Simulation summary

formula	space group	case	method	remark	result
AlIr	#221	helium interstitial, preferred site, He with 1 neighboring Al, referenced to gas-phase He	r²SCAN	not checked against measurements; the real crystal is probably full of vacancies, unlike this ideal one	solution energy (without zero-point energy) 5.91 eV; solution energy (with zero-point energy) 6.05 eV
Ta5N6	#193	iron interstitial	RPBE on r²SCAN geometries	not checked against measurements	solution energy (against bulk Fe) 2.72 eV
CoSi2	#225	antimony atom occupying a cobalt lattice site, element-rich limits at μ_i = μ_i(pure element) or where a vacancy formation energy reaches zero, other compounds neglected	r²SCAN	not checked against measurements	solution energy (Co-rich, Sb from bulk Sb) 3.92 eV; solution energy (Si-rich, Sb from bulk Sb) 2.69 eV
Co	#194	He–vacancy complex, ferromagnetic, He in a vacancy with 12 Co neighbours, vacancy formation energy included, referenced to He gas	PBEsol on rescaled RPBE geometries	not checked against measurements	solution energy (without zero-point energy) 4.28 eV; solution energy (with zero-point energy from RPBE) 4.35 eV
Ta4N3	#139	niobium interstitial, defect rock salt, vacancies ordered	r²SCAN	not checked against measurements; the ideal crystal is unstable in this method	solution energy (against bulk Nb) 8.93 eV
AlTiN2	#141	rhodium atom occupying an aluminum lattice site, atomically ordered alloy	optB86b-vdW on r²SCAN geometries	not checked against measurements	solution energy (against bulk Rh and bulk Al) 4.41 eV
AlNi3	#221	sulfur interstitial, preferred site, S with 6 Ni nearest neighbors, H2S as S source and H2 as by-product	r²SCAN	not checked against measurements; run without spin, though r2SCAN would give the crystal moments	solution energy (without zero-point energy) 1.47 eV; solution energy (with zero-point energy) 1.42 eV
NiSi2	#225	gallium atom occupying a nickel lattice site	optB86b-vdW on r²SCAN geometries	not checked against measurements	solution energy (against bulk Ga and bulk Ni) 3.24 eV
ZrB2	#191	platinum atom occupying a zirconium lattice site, element-rich limits at μ_i = μ_i(pure element) or where a vacancy formation energy reaches zero, other compounds neglected	r²SCAN	not checked against measurements; may not be converged with the cell's size	solution energy (Zr-rich, Pt from bulk Pt) 5.56 eV; solution energy (B-rich, Pt from bulk Pt) 2.36 eV
Fe atom inserted into amorphous HfO2	-	q = +2, midgap Fermi level, mean over the most stable site in each supercell	r²SCAN+rVV10 on r²SCAN geometries	not checked against measurements; a learned potential made the glass; the glass settled further in some cells	solution energy (against bulk Fe) 0.28 eV; solution energy (against a free Fe atom) -4.61 eV
AlTi	#123	V_Ti–Ar complex, V_Ti-trapped Ar, 4 Ti/8 Al coordination, V_Ti formation counted, referenced to Ar(g) and pure Ti	PBEsol on rescaled r²SCAN geometries	not checked against measurements; run without spin, though r2SCAN would give the crystal moments	solution energy (without zero-point energy) 5.81 eV; solution energy (with zero-point energy from r2SCAN) 5.83 eV
Al2Au	#225	lanthanum atom occupying an aluminum lattice site, element-rich limits at μ_i = μ_i(pure element) or where a vacancy formation energy reaches zero, other compounds neglected	RPBE on r²SCAN geometries	not checked against measurements	solution energy (Au-rich, La from bulk La) 0.95 eV; solution energy (Al-rich, La from bulk La) 1.58 eV